DFT results

[rev-vdW-DF2] Si₂H₆* + Br* → SiH₃SiH₂* + HBr* at the Si-terminated (101̄2) facet of TaSi₂ with 7.9 Br per nm² already preadsorbed, supercell area of 1.53 nm² (remark: this method missed its lab check on clean surfaces' barriers; the surface itself rearranges; it may split as it lands; the layer rearranges into a higher form than its reference, and a lower one may exist; an adsorbed state may be short-lived; the layer has a lower arrangement that the search missed; the barrier may be too high, as the path starts above the reactants' lowest state; may include a further rebuilding of the surface): activation energy Ea (reference: reactants adsorbed separately) = 1.65 eV
[r²SCAN+rVV10//rev-vdW-DF2] reaction Ir(C2H4)2(acac)* + O* → Ir(C2H4)2* + CH3C(O)2CHC(CH3)O* on Ir(100), acac: acetylacetonate (remark: the same calculation in rev-vdW-DF2 missed its lab check; the path may rise further; only an estimate, as no saddle converged): activation energy Ea (reference: reactants adsorbed separately) = 0.95 eV
[RPBE//rev-vdW-DF2] the reaction Ni(CH2CHCH2)2* + H* → Ni(CH2CHCH2)* + CH3CHCH2* on Al-terminated NiAl(100) (remark: only an estimate, as no saddle converged): activation energy Ea (reference: reactants adsorbed separately) = 0.86 eV
[RPBE//rev-vdW-DF2] BH₃* + Br* → BH₂* + HBr* step on the (110) surface of W (remark: a lower path, on which other bonds change too, may exist): activation energy Ea (reference: reactants adsorbed separately) = 2.55 eV
[rev-vdW-DF2] reaction Cu(P(CH3)3)(acac)* + O* → Cu(P(CH3)3)* + CH3C(O)2CHC(CH3)O* on Cu(111), acac: acetylacetonate (remark: this method missed its lab check; the saddle is only one stage's, and another may be higher; DFT didn't follow the whole path): activation energy Ea (reference: reactants adsorbed separately) = 0.78 eV
[RPBE//rev-vdW-DF2] reaction Ni(EtCp)2* + H* → Ni(EtCp)* + EtCpH* on Ni/Si-terminated NiSi(010) (axes b < a < c), EtCpH: 1-ethylcyclopentadiene (remark: the path may rise further; may include a sideways shift of the top layer, which this method favours; only an estimate, as no saddle converged): activation energy Ea (reference: reactants adsorbed separately) = 1.55 eV
[rev-vdW-DF2] Nb(CH₃)₃Cl₂* + H* → Nb(CH₃)₃Cl* + HCl* at the Si-terminated (101̄2) facet of NbSi₂ with 9.8 H per nm² already preadsorbed, supercell area of 1.53 nm² (remark: this method missed its lab check on clean surfaces' barriers; the layer rearranges into a higher form than its reference, and a lower one may exist; the barrier may be too low, as DFT didn't follow the whole path; DFT didn't follow the whole path): activation energy Ea (reference: reactants adsorbed separately) = 1.68 eV
[r²SCAN+rVV10//rev-vdW-DF2] step MoCl₄* + Si* → MoCl₃* + SiCl* on Si-terminated Mo₃Si(110) at a pre-existing Si coverage of 8.9 per nm², supercell area of 1.35 nm² (remark: the same calculation in rev-vdW-DF2 missed its lab check on clean surfaces' barriers): activation energy Ea (reference: reactants adsorbed separately) = 0.77 eV, transition-state energy relative to that on the clean surface, both referenced to the gas phase = 1.11 eV
[optB88-vdW//rev-vdW-DF2] RhCl(CO)₂* + Al* → Rh(CO)₂* + AlCl* step on the (100) surface of Rh (remark: the same calculation in rev-vdW-DF2 missed its lab check): activation energy Ea (reference: reactants adsorbed separately) = 0.15 eV
[optB88-vdW//rev-vdW-DF2] reaction Ru(C6H6)(chd)* + O* → Ru(cyclo[CH2CHCHCHCHCH])(C6H6)* + OH* on Ru(10-11), chd: 1,3-cyclohexadiene (remark: the same calculation in rev-vdW-DF2 missed its lab check): activation energy Ea (reference: reactants adsorbed separately) = 2.19 eV
[optB88-vdW//rev-vdW-DF2] the reaction Al(C2H5)3Cl* + Cu* → Al(C2H5)2Cl* + Cu(C2H5)* on Al/Cu-terminated η2-CuAl(001) (axes b < c < a) (remark: the same calculation in rev-vdW-DF2 missed its lab check; the saddle is only one stage's, and another may be higher; DFT didn't follow the whole path): activation energy Ea (reference: reactants adsorbed separately) = 0.67 eV
[rev-vdW-DF2] the reaction Ni(tmeda)Cl2* + H* → Ni(tmeda)Cl* + HCl* on Al-terminated Ni2Al3(10-11), tmeda: tetramethylethylenediamine (remark: this method missed its lab check; the path may rise further; only an estimate, as no saddle converged): activation energy Ea (reference: reactants adsorbed separately) = 2.99 eV
[rev-vdW-DF2] reaction Ti(CH3CH(CH3)O)4* + H* → Ti(CH3CH(CH3)O)3* + CH3CH(CH3)OH* on Si-terminated C54-TiSi2(111) precovered with 13.2 H per nm², supercell area of 1.82 nm² (remark: this method missed its lab check on clean surfaces' barriers; the surface itself rearranges; the layer rearranges into a lower form than its reference; the layer has a lower arrangement that the search missed; the layer rearranges into a higher form than its reference, and a lower one may exist; the search may have missed a lower arrangement of the layer; may include a further rebuilding of the surface; the barrier may be too low, as DFT didn't follow the whole path): activation energy Ea (reference: reactants adsorbed separately) = 1.72 eV
[optB88-vdW//rev-vdW-DF2] the reaction Al(N(CH3)2)2* + ZrI4* → Al(N(CH3)2)2I* + ZrI3* on Al-terminated D023-ZrAl3(110) (remark: the same calculation in rev-vdW-DF2 missed its lab check): activation energy Ea (reference: reactants adsorbed separately) = 0.48 eV
[RPBE//rev-vdW-DF2] reaction N₂H₄* + Cl* → NH₂NH* + HCl* on Mo(321) precovered with 7.2 Cl per nm², supercell area of 1.11 nm² (remark: the barrier may be too high, as the path starts above the reactants' lowest state): activation energy Ea (reference: reactants adsorbed separately) = 1.65 eV, reverse reaction barrier with respect to separately adsorbed products = 0.37 eV
[RPBE//rev-vdW-DF2] the reaction H2* + F* → HF* + H* on Hf/N-terminated HfN(100) (remark: freeing the products takes more than this barrier; only an estimate, as no saddle converged; a reactant or product has no intact minimum): activation energy Ea (reference: reactants adsorbed separately) = 1.47 eV